Simulation summary

* monoclinic ReS4Ta (Pm), two-dimensional crystal, 1 layer: HSEsol ionization potential (IP) 6.58 eV
* beta-germanium nitride (0001) surface, 6.2 Å film: PBEsol ionization potential (IP) 6.27 eV
* trigonal HgMgTe3Zn (11-20) surface (P3m1), 6.7 Å film: PBEsol ionization potential (IP) 5.27 eV
* trigonal Ge5Si (11-20) surface (P3m1), 6.1 Å film, hydrogen-capped: LDA ionization potential (IP) 4.75 eV
* trigonal Ga2SSe (P-3m1), two-dimensional crystal, 4 layers: PBE+D3(BJ) ionization potential (IP) 5.57 eV
* Pb3SSeTe (P3m1), (11-20) surface, 8.6 Å film: HSE06@PBE ionization potential (IP) 4.99 eV
* LiBiO3 (R-3c), (11-20) surface, 10.9 Å film: HSE06@PBE ionization potential (IP) 8.70 eV
* K2Be2AsP (P-6m2), (11-20) surface, 7.6 Å film: HSE06@PBE ionization potential (IP) 4.14 eV
* rhombohedral Pb4Se4SnTe (11-20) surface (R3m), 8.7 Å film: PBEsol ionization potential (IP) 4.59 eV
* In2AlPAs2 (Cm), (010) surface, 4.1 Å film: LDA ionization potential (IP) 5.55 eV
* vacancy-ordered double perovskite cesium tellurium iodide (111) surface, 13.4 Å film: SCAN ionization potential (IP) 6.00 eV
* orthorhombic GeSc2SeTe3 (010) surface (Imm2), 8.7 Å film: PBE ionization potential (IP) 4.43 eV
* rutile germanium dioxide (100) surface, 8.9 Å film: PBE+D3(BJ) ionization potential (IP) 8.41 eV
* monoclinic GeSnTe2 (010) surface (Cm), 6.4 Å film: LAK ionization potential (IP) 4.44 eV
* monoclinic Bi2Sb4Se2Te7 (Cm), two-dimensional crystal, 2 layers: PBE+D3(BJ) (remark: doubtful) ionization potential (IP) 4.96 eV
* trigonal Al3AsIn3P3Sb2 (10-10) surface (P31m), 18.9 Å film: B3LYP ionization potential (IP) 4.90 eV
* tetragonal barium peroxide (001) surface, 10.1 Å film: LAK ionization potential (IP) 4.70 eV
* Sb5Sc3Te12, two-dimensional crystal: r2SCAN+rVV10 (remark: doubtful) ionization potential (IP) 5.27 eV
* monoclinic scandium aluminate (ScAlO3) (C2/m), (001) surface, 12.8 Å film: RPBE ionization potential (IP) 5.79 eV
* MoSeS, sheet: PBE (remark: doubtful) ionization potential (IP) 5.45 eV
* rhombohedral copper gallium telluride (CuGaTe2) (R-3m), (11-20) surface, 4.0 Å film: PBE ionization potential (IP) 5.17 eV
* orthorhombic S3SeW2 (Pmn21), two-dimensional crystal, 1 layer: rev-vdW-DF2 (remark: doubtful) ionization potential (IP) 5.53 eV
* PbFBr (P4/nmm), (100) surface, 6.2 Å film: rev-vdW-DF2 ionization potential (IP) 5.93 eV
* trigonal CdTe2Zn (11-20) surface (P3m1), 6.6 Å film: LDA ionization potential (IP) 5.57 eV
* alpha-GaHO2 (010) surface (Pnma), 6.0 Å film: PBE ionization potential (IP) 7.39 eV
* orthorhombic HfO4Sn (100) surface (Cmmm), 6.8 Å film: HSE06@PBE ionization potential (IP) 8.92 eV
* ScInN2 (P4/mmm), (110) surface, 4.5 Å film: HSE06 ionization potential (IP) 4.07 eV
* tetragonal silica (SiO2) (I-4), (110) surface, 6.3 Å film: optB88-vdW ionization potential (IP) 8.32 eV [expt.: SiO2 (amorphous): ionisation energy 9.4 eV]
* germanium (Ge), (111) surface, 16.6 Å film, hydrogen-capped: PBE ionization potential (IP) 4.43 eV
* monoclinic AlN4Sc3 (010) surface (C2/m), 6.2 Å film: PBE ionization potential (IP) 3.53 eV
* monoclinic Cd4PbS5 (010) surface (C2/m), 3.9 Å film: r2SCAN ionization potential (IP) 5.78 eV
* Sc2SeTe2, neutral V_Te (6-fold site) in a sheet, 35-atom cell: PBE (remark: doubtful) ionization potential (IP) 5.12 eV